formula; space group; case; method; remark; result
orthorhombic CuLa2Ge6; Amm2; r2SCAN-relaxed structure, b < a < c; r²SCAN with spin–orbit coupling + Boltzmann transport with a constant mean free path; not checked against measurements; "three-axis average of the transverse orbital MR at a field-mean free path product of 100 T nm 3.7 %; three-axis average of the transverse orbital MR at a field-mean free path product of 1000 T nm 94 %; orbital contribution to the longitudinal magnetoresistance at Bλ = 100 T nm, averaged over x, y and z 1.5 %; orbital contribution to the longitudinal magnetoresistance at Bλ = 1000 T nm, averaged over x, y and z 19 %"
V_O + 2 F near the a-Al2O3/a-InGaZnO4 interface; -; 0.4 Å deep in a-Al2O3, measured from interface 2; HSE06; "one site in one model; includes a wider rearrangement of the stack; an unsure charge correction; a lower structure may be missing; not checked against measurements"; "passivation reaction energy referenced to F2 molecules, with the Fermi level at mid-gap of amorphous InGaZnO4 (negative = exothermic) -5.05 eV; passivation reaction energy ΔE (reactants 2 HF, product H2, negative if exothermic), EF at amorphous InGaZnO4 midgap 0.76 eV"
amorphous Al2SiO5; -; one Ar atom, at one cell's lowest site, centred 2.48 Å from the nearest atom of the undisturbed glass, closest contact Ar to O 2.80 Å, at rest; r²SCAN+rVV10; "a learned potential made the glass; bonds of the glass change; counted from a lower form of the glass"; "ω_harm of the guest (highest mode, fixed host) 210 1/cm; 2nd highest harmonic vibrational wavenumber of the guest in the rigid glass 140 1/cm; 3rd highest guest harmonic frequency in the frozen-host approximation 100 1/cm"
gaseous ZrCl3Br; -; name: bromotrichlorozirconium; ωB97M-V//ωB97X-D3(BJ); -; "Zr 4d AO contribution to the excess-electron MO (optimized anion) 70 %; Cl 3p AO contribution to the excess-electron MO (optimized anion) 11 %; Zr 5s AO contribution to the excess-electron MO (optimized anion) 6 %; Br 4p AO contribution to the excess-electron MO (optimized anion) 4 %; fraction of the excess-electron orbital not spanned by the occupied free-atom shells at the anion equilibrium geometry 8 %; root-mean-square orbital radius r_rms of the excess electron (relaxed anion) 1.6 angstrom"
β-Si3N4; P63/m; P on Si's site next to interstitial H, net spin 1 μB at charge +1 and 0 μB at charge 0; HISS; "it has rearranged away from the named sites; one charge is never the lowest (negative U); such barriers missed their lab check, and real ones can be far lower"; "non-radiative electron-capture barrier by Marcus theory, starting from charge state +1 2.13 eV; classical hole capture barrier at charge 0 from the configuration coordinate diagram 0.11 eV; non-radiative hole-capture barrier by Marcus theory, starting from charge state 0 0.03 eV"
reduced-density amorphous InGaZnO4 (ρ = 4.75 g cm⁻³); -; "O atom (bonded to 1 In and 2 Ga; to 1 In, 1 Ga and 1 Zn without the defect; 1.76 Å from the defect) at an O vacancy (charge 0; the missing O was bonded to 2 In, 1 Ga and 1 Zn; nearest metals Ga at 2.0 Å, Zn at 2.5 Å, In at 2.6 Å, In at 2.9 Å and Zn at 3.3 Å)"; r2SCAN; "such values missed their lab check; a learned potential made the glass; the sign means little, as η is near 1"; "¹⁷O quadrupolar coupling constant C_Q 5.50 MHz; quadrupolar asymmetry parameter ηQ 0.91"
gas-phase reaction SnF4(PH3) → SnF4 + PH3; -; -; a collision-limit estimate on PBE0-D3(BJ); not checked against measurements; "log10 of an upper bound on the high-pressure rate constant in s⁻¹ at 200 °C 10.3; log10 of an upper bound on the high-pressure rate constant in s⁻¹ at 300 °C 11.4; log10 of an upper bound on the high-pressure rate constant in s⁻¹ at 400 °C 12.2"
the aqueous half-reaction [Sn(C6H4O2)(OH)2(H2O)2] + 2 H⁺ + 2 e⁻ ⇌ [Sn(C6H4O2)(H2O)2] + 2 H2O; -; ligand, in any protonation state: catecholate; ωB97M-V/SMD//B3LYP-D4 with 12 explicit outer waters plus a DLPNO-CCSD(T) correction found without them; the method's mean absolute error on like measurements is 0.09 V; standard electrode potential vs SHE 0.05 V
Si(100)-(2×1), with one H on each dimer atom, then modified (H replaced by Cl: 3.4 per nm²); -; recoil ejection of SiCl from the surface, kick along the outward normal to the group SiCl as a whole, which has 3 Si-Si bonds to the surface and whose Si lies 1.96 Å below the highest atom, 1.18 nm² cell at 0 K; r²SCAN molecular dynamics; "this method missed its lab check on differences between elements' cohesive energies; the threshold for a recoil of one of its atoms alone could be quite different"; "minimum recoil kinetic energy needed to escape the surface 9.70 eV; threshold recoil energy normalized to the frozen-atom removal energy 1.54"
methyl-terminated amorphous SiO2 with residual OH (2.8 Si-CH3 and 1.4 OH per nm²), a model of SiOCH; -; triisobutylaluminium adsorbed, 1.45 nm² supercell; ωB97M-V//r²SCAN+rVV10; "not checked against measurements; crowded by its periodic images; one patch of a glass that a learned potential made; the slab may have a lower form"; adsorption energy of the intact molecule, negative when bound -1.39 eV
cubic W; Im-3m; manganese on the tungsten sublattice at the γus configuration for (110) slip by 1/2[1-11]; PBEsol on r²SCAN geometries; "not checked against measurements; this method finds another magnetic state"; segregation energy at the site closest to the fault plane (negative = bound) -0.399 eV
S substituting for Ni at the coincidence interface of Pnma NiSi(010) with two sheets of graphene; -; 1 solute atom/1.13 nm², supercell matching 4:21 surface cells, rotation θ = 12.6°, ε(graphene) = 2.4%, 1%; RPBE+D4; "the same calculation in r2SCAN missed its lab check; an idealized interface, with no sites tried inside the graphene"; Rice-Wang ΔW_sep per solute, solute retained on the cleaved NiSi surface (< 0 embrittling) -0.64 eV